DFT results

With transition-state theory on rev-vdW-DF2//r²SCAN+rVV10, we obtain for H2 adsorbed on methylated amorphous SiO2 (a model of SiOCH), with 2.8 Si-CH3 and 1.4 OH per nm², carrying the product of O-H* + Ru(EtCp)(dmpd) → O-Ru(EtCp)* + Hdmpd (1.45 nm² cell, gas at 10 Pa) (remark: not checked against measurements; one patch of a glass that a learned potential made; the precursor's own reaction is doubtful; the slab may have a lower form) a log10 of the equilibrium fractional coverage by the intact molecule at 250 °C, ignoring reactions of -7.0.